Calculated properties

gaseous PhPO3H2⁺ (doublet, cation of: phenylphosphonic acid) was studied in ωB97X-D3(BJ), where its sum of Hirshfeld atomic charges within each OH group equals -0.01 e, its stockholder (Hirshfeld) charge on P equals 0.52 e, its Hirshfeld partial atomic charge on the oxygen without a bonded hydrogen neighbour equals -0.39 e, its Hirshfeld partial atomic charge on the carbon without a bonded hydrogen neighbour equals -0.04 e, its minimum Hirshfeld group charge q(CH) equals 0.11 e and its highest net charge on an individual CH group from Hirshfeld population analysis equals 0.23 e.
Within PBEsol on HSE06 geometries, a substitutional Ta impurity (Ta(Si)) in silicon (Si) (0 charge state, electron spin 1/2, approximately tetragonal (D2d) center) is found to have a spin population summed over all Si atoms of 0.45 electrons and a spin population summed over all Ta atoms of 0.55 electrons.